First-principles data

a single Os adatom on Cu(111) was studied in r2SCAN+rVV10, where its distance to the nearest Cu atom (at the easiest hop's saddle) equals 2.38 Å, its height above the clean surface's outermost atom (at the easiest hop's saddle) equals 1.82 Å, its Bader charge (at the easiest hop's saddle) equals -0.12 e and its magnitude of its Hirshfeld spin moment (at the easiest hop's saddle) equals 2.68 μB.
Within one-shot HSE06 on r2SCAN+rVV10 orbitals and geometries, a Pca2_1 ZrO<sub>2</sub> (011) slab in vacuum (8 cation layers) (polar c axis, 38 Å² surface cell with 4 H<sub>2</sub>O adsorbed per face and 1 H⁺ moved from the P+ face to the P− face) (remark: not checked against measurements; some molecules are loosely bound and turn easily; sensitive to the arrangement of H; the k-mesh can miss a band edge) is found to have an electron affinity (from the bulk band edge, polarization's negative face) of 0.86 eV.